GGA-PBEsol gives ordered Ga₀.₈₇₅Al₀.₁₂₅P₀.₃₇₅As₀.₆₂₅ [Pm, no. 6] an average distance from P to its 4 nearest neighbors of 2.375 Å. GGA-PBEsol predicts that ordered In₀.₂Ga₀.₈As₀.₄P₀.₆ [P1, no. 1] has an average distance from P to its 4 nearest neighbors of 2.405 Å. PBE+D3(BJ) gives ordered Cd₀.₅Zn₀.₅PS₃ [C2, no. 5] an average distance from P to its 4 nearest neighbors of 2.089 Å.